Calculated properties

compound  case  functional  remark  result
amorphous SiO2 with 4.1 OH per nm²  reaction O-[C5H10F3Si]* + MoCl5 → O-MoCl4* + [C5H10F3Si]Cl at a full inhibitor layer of (dimethylamino)dimethyl(3,3,3-trifluoropropyl)silane (bound by SiMe2(C2H4CF3)(NMe2) + H* → SiC5H10F3* + C2H7N; 2.1 per nm²), 1.45 nm² cell  HSE06-D3(BJ)//r2SCAN+rVV10  not checked against measurements; one patch of a glass that a learned potential made; the slab has a lower form  ΔE‡ relative to the separated reactants 1.62 eV; activation barrier relative to the adsorbed state 2.31 eV; reaction energy with the products still adsorbed, referenced to the separated reactants 0.11 eV; ΔE_rxn (separated reactants → separated products) 0.15 eV
clean W(110) surface  reaction AlEt3 → C6H14Al* + H* (by C-H scission; AlEt3 = triethylaluminium) at a full inhibitor layer of aniline (bound by aniline → C6H6N* + ½ H2; 2.7 per nm²), slab cell with a surface area of 1.48 nm²  optB88-vdW//r2SCAN+rVV10  not checked against measurements; an unconfirmed saddle; the inhibitors move aside, over an unknown barrier  ΔE‡ relative to the separated reactants 0.36 eV; activation barrier relative to the adsorbed state 1.73 eV; shift of the transition-state energy by the inhibitor, inhibited less uninhibited surface, each at its best site 2.10 eV
amorphous HfO2 with 6.7 OH per nm²  reaction O-H* + Hf(NO3)4 → O-Hf(NO3)3* + HNO3 at a full inhibitor layer of (dimethylamino)trimethylsilane (bound by SiMe3(NMe2) + H* → SiC3H9* + C2H7N; 2.5 per nm²), 1.19 nm² cell  HSE06-D3(BJ)//r2SCAN+rVV10  not checked against measurements; from a constrained structure, not a true saddle; one patch of a glass that a learned potential made  ΔE‡ relative to the separated reactants 0.51 eV; activation barrier relative to the adsorbed state 1.19 eV; shift of the transition-state energy by the inhibitor, inhibited less uninhibited surface, each at its best site 1.99 eV
pristine (100) surface of TiN  reaction Ru(tmm)(CO)3 → Ru(tmm)(CO)2* + CO* (Ru(tmm)(CO)3 = tricarbonyl(trimethylenemethane)ruthenium) at a full inhibitor layer of imidazole (bound by imidazole → C3H3N2* + ½ H2; 3.9 per nm²), less one molecule per cell,, slab cell with a surface area of 1.78 nm²  optB88-vdW//r2SCAN+rVV10  not checked against measurements; from a constrained structure, not a true saddle; the inhibitors move aside, over an unknown barrier; the top may be a constrained point on the way into the layer  ΔE‡ relative to the separated reactants -0.39 eV; shift of the transition-state energy by the inhibitor, inhibited less uninhibited surface, each at its best site 0.18 eV
clean Cu(111) surface  reaction Hf(NMe2)4 → C8H23HfN4* + H* (by C-H scission; Hf(NMe2)4 = tetrakis(dimethylamido)hafnium) at a full inhibitor layer of 1,3-diisopropylimidazol-2-ylidene (bound by IiPr → IiPr*; 1.3 per nm²), slab cell with a surface area of 1.48 nm²  rev-vdW-DF2//r2SCAN+rVV10  not checked against measurements  ΔE‡ relative to the separated reactants 0.73 eV; activation barrier relative to the adsorbed state 1.46 eV; reaction energy with the products still adsorbed, referenced to the separated reactants 0.57 eV
clean Ru(0001) surface  reaction HfCp2Me2 → C12H15Hf* + H* (by C-H scission; HfCp2Me2 = bis(cyclopentadienyl)dimethylhafnium) at a full inhibitor layer of acetic acid (bound by AcOH → C2H3O2* + ½ H2; 7.6 per nm²), slab cell with a surface area of 1.57 nm²  rev-vdW-DF2//r2SCAN+rVV10  not checked against measurements; a surface atom is drawn up, over an unknown barrier; from a constrained structure, not a true saddle; the inhibitors move aside, over an unknown barrier  ΔE‡ relative to the separated reactants 5.70 eV; activation barrier relative to the adsorbed state 6.11 eV; shift of the transition-state energy by the inhibitor, inhibited less uninhibited surface, each at its best site 6.74 eV